Calculated properties

## a shorted capacitor of polar (Pca21) ZrO2 (111) between Ru(0001) electrodes, 6 cation planes thick, hcp Ru strained to fit the film, abrupt single-domain model, polarization counted from cubic fluorite, with 1/2 O added and 1/2 H added for each outermost cation at its top interface, polarized away from the top interface, at the interface that the polarization points away from
r2SCAN+rVV10 results
remark: not checked against measurements
number of contacts from film Zr to electrode Ru, normalized by interface area: 17.5 per nm²
d_min(Zr_film–Ru_electrode): 3.46 Å
interatomic distance averaged over Zr(film)···Ru(electrode) contacts: 3.71 Å